Crystal & Symmetry & Case & Method & Average volume per atom [Å³ per atom] \\
\hline
orthorhombic Sc₂MnTeO₈ & Cmmm, no. 65 & antiferromagnetic order between adjacent (001) planes & r2SCAN & 11 \\
monoclinic Y₅Nb₂O₁₂ (yttrium niobium oxide) & C2/m, no. 12 & - & MACE-MPA-0 (machine-learned potential) & 14 \\
tetragonal Mn-Co-Ni compound MnCo₃Ni₁₂ & P4/mmm, no. 123 & - & PBEsol & 11 \\
tetragonal SrCrO₂ (strontium chromium oxide) & P4/mmm, no. 123 & +2% biaxial strain parallel to (100) & HSE06 & 14 \\
Ir3Pt4 & Imm2 & - & PBEsol & 15 \\
tetragonal Nb-W compound Nb₄W₅ & I4/mmm, no. 139 & +2.4% uniaxial strain parallel to [110] & PET-OMAD-S (machine-learned potential) & 17 \\
tetragonal Ca₂Ir₄ZnSi₃ (calcium iridium zinc silicide) & P4̄m2, no. 115 & - & AM05 & 17 \\
monoclinic MnBi₂S₄ (manganese bismuth sulfide) & C2/m, no. 12 & FM & PBEsol & 23 \\